First-principles data

[PBEsol on HSE06 geometries] bixbyite In2O3 (Ia-3), Ti on In's site next to a vacancy of In, charge -1, spin 1/2, on the In site with 6 O at a mean 2.18 Å and the In site with 6 O at a mean 2.19 Å, about C1 symmetry, nucleus: In with 6 O at 2.13 to 2.23 Å, 4.7 Å from the atom with the most spin (remark: this charge is never the stable one; the isotropic part lacks core polarization): Fermi contact hyperfine parameter a of ¹¹⁵In = -26.7 MHz, axial component of the ¹¹⁵In hyperfine tensor, (A∥ − a_iso)/2 = 1.15 MHz